Simulation summary

## tetragonal Rh$_{4}$RuFeSc$_{2}$B$_{2}$ (P4/mbm)
r2SCAN meta-GGA results
bulk resistivity times mean free path along the axis where the product is largest: 37.1 ×10⁻¹⁶ Ω m²
transport spin polarization: 50 %

## Sr2PdPtSn4 (Amm2)
r2SCAN meta-GGA results
plasma energy: 4.27 eV
v$_{F}$,rms: 7.37 ×10⁵ m/s
figure of merit ρ$_{0λ}$: 20.8 ×10⁻¹⁶ Ω m²
lowest free-carrier plasma energy: 4.03 eV
maximum plasma frequency: 4.41 eV
resistivity scaling figure of merit ρλ for the best axis: 18.2 ×10⁻¹⁶ Ω m²

## Na3AuO2 (P42/mnm)
r2SCAN meta-GGA results
elastic stiffness constant C$_{11}$: 69.9 GPa
elastic stiffness constant C$_{12}$: 51.1 GPa
elastic stiffness constant C$_{13}$: 20.0 GPa
elastic stiffness constant C$_{33}$: 80.6 GPa
elastic stiffness constant C$_{44}$: 9.7 GPa
elastic stiffness constant C$_{66}$: 40.5 GPa

## monoclinic CuNi$_{6}$Zr$_{2}$ (C2/m)
r2SCAN meta-GGA results
ε$_{1}$ at 633 nm: -7.5
imaginary permittivity ε″ at 633 nm: 23